First-principles data

zinc-blende GaAs, Pd_Ga, charge -1, spin 1, about C3v symmetry, nucleus: As with 4 Ga at 2.45 to 2.47 Å, 6.18 Å from the atom with the most spin, mean of 6 alike
functional: PBEsol on HSE06 geometries
remark: the ground state is unsure; sensitive to the k-mesh; rough, as it's sensitive to the k-mesh
⁷⁵As NQCC: -8.92 MHz